First-principles data

Cd3F2Br2Cl2 in Fmmm, orthorhombic, -0.5% [001] uniaxial strain; DFT-LDA; effective mass of electrons 0.28 m0
Y2Cs2S3O in Pm, monoclinic; DFT (PBEsol); effective mass of electrons 0.49 m0
Au3CsS2 in P-3m1, trigonal; WC; effective mass of electrons 0.36 m0
Zr3N2O3 in Cmcm, -1.2% biaxial strain in the (001) plane; DFT (PBE); effective mass of electrons 0.83 m0
HfAl2CaO6 in P4/mmm, tetragonal, lattice fixed to that of SrAl2HfO6; DFT (PBEsol); effective mass of electrons 0.57 m0
CdZn2S3 in P3m1, +1.6% biaxial strain in the (0001) plane, other dimensions held; DFT (PBEsol); effective mass of electrons 0.14 m0
LiAsNF in R3m, rhombohedral; PBE+D3(BJ); effective mass of electrons 0.63 m0
Bi4Mg4SrBa in P-3m1, trigonal; GLLB-SC; effective mass of electrons 0.07 m0
AlGa2SbAs2 in Cm, monoclinic, ε_biax = -2% in the (001) plane; DFT-LDA; effective mass of electrons 0.06 m0
cubic TiBaO3 in Pm-3m, cubic, +1% [110] uniaxial strain; DFT (PBEsol); effective mass of electrons 0.57 m0 [experiment: unstrained TiBaO3 (P4mm): electron mass = 6.5 m_e]
MgWO4 in I41/amd; DFT-LDA; effective mass of electrons 1.74 m0
GaInCu2O4 in P-3m1, trigonal; DFT-LDA; effective mass of electrons 0.47 m0
PdK2Cl4 in P4/mmm, tetragonal, ε_biax = +1.2% in the (100) plane; DFT (r2SCAN); effective mass of electrons 1.09 m0
SrBaHfZrO6 in P4/mmm; DFT (r2SCAN); effective mass of electrons 0.54 m0
LaSrNaTeO6 in F-43m, cubic; DFT (PBE) (remark: doubtful); effective mass of electrons 2.45 m0
ZnCd5S6 in R3, rhombohedral, ε_biax = -1% in the (0001) plane; PBE+D3(BJ); effective mass of electrons 0.14 m0